At the DFT (PBEsol) level, Ni2GeSi (P21/m) (on the lattice of Pt2GeSi) shows an average distance from each atom to its closest neighbor of 2.401 Å and a mean distance d_avg of the 10 nearest atoms from the Ni site of 2.707 Å.

According to r²SCAN+D4, In₄TeSeS₂ (P3m1) has a conduction-band effective mass of 0.13 mₑ.

At the vdW-DF-C09 level, NiAsS (Immm) shows a N(E) within ~0.2 eV of EF of 0.406 states/eV per atom.

At the PBE+U level, HfVO₄ (Cmmm) (-1.5% strain applied along the [001] axis) shows a net spin moment of 0.2 μ_B/atom.

According to DFT-LDA, Sb₂As₂Se₃Te₃ (Pm) (+1.2% strain applied along the [100] axis) (remark: doubtful: the gap is so narrow that the bands may be crossed or inverted) has a theoretical minimum direct band gap of 0.303 eV.

At the DFT (PBE) level, SnSiO₄ (Cmmm) (remark: without LO-TO splitting) shows a highest Γ-point phonon frequency of 801 cm^-1.

At the MACE-MPA-0 (machine-learned potential) level, CsLiH2O2 (Pm) (remark: without LO-TO splitting) shows a highest Γ-point phonon frequency of 3728 cm^-1.

At the DFT-LDA level, NiAgIn₃ (P3m1) shows a N(E) within ~0.2 eV of EF of 0.289 states/eV per atom.

According to r²SCAN+rVV10, BiTaC₂ (R3m) (remark: doubtful) has a hole eff. mass (directional harmonic avg.) of 0.554 mₑ.

According to vdW-DF-C09, NiFe2 (Fm-3m) has a N(E) within ~0.2 eV of EF of 1.122 states/eV per atom, an avg. Fermi velocity vF of 2.567 10⁵ m/s, a spin polarisation near the Fermi level of -70.99 % and a largest local spin magnetic moment μ_spin of 2.789 μ_B.

At the GFN1-xTB (tight binding) level, hcp Ru (P63/mmc) shows a minimum optical phonon frequency ω_min at the Γ point (imaginary modes negative) of 158.2 cm^-1.

According to DFT (PBEsol), MoSi₄C₅ (P3m1) (+3% strain applied along the [0001] axis) has a N(E) within ~0.2 eV of EF of 0.195 states/eV per atom, an elastic strain energy of 14.03 meV atom⁻¹ and a uniaxial stress (tension positive) of 13.50 GPa.

Measurements on Mg0.5Zn0.5O (alloy) find a band gap of 4.5 eV (film, metastable solid solution). At the HSE06@PBE level, MgZnO₂ (P3m1) (-3.6% (0001) biaxial strain) shows a theoretical Eg of 3.1 eV.

At the r2SCAN meta-GGA level, lutetium nickel borocarbide (I4/mmm) (under 6 GPa) shows an atomic volume of 10 Å3/atom.

According to GW (G0W0@PBE), HfSSe (P3m1) (+1% (0001) biaxial strain) has a theoretical minimum direct band gap of 2.569 eV.

According to r2SCAN meta-GGA, Si₂GeSn (P3m1) (under 2 GPa) has an atomic volume of 24 Å3/atom.